{"formula": "bare TiN (100) substrate", "case": "C atom (bonded to 3 H and C; one of 4 alike) of intact adsorbed Hf(NEtMe)4, coverage 0.56 per nm²", "xc": "r2SCAN on r2SCAN+rVV10 geometries", "Bader charge of C (ground state) [e]": 0.09, "range of the initial-state C 1s shifts over the like atoms (highest less lowest) [eV]": 0.32}
{"formula": "4H-silicon carbide", "case": "Ni at an interstitial site, 4H polytype, charge 0, atom: C with 4 Si at 1.82 to 1.97 Å and 1 Ni at 1.98 Å, 2.0 Å from the defect", "xc": "r2SCAN", "Bader charge of C (ground state) [e]": -2.67, "change in the Bader charge of C (from the perfect crystal) [e]": 0.10}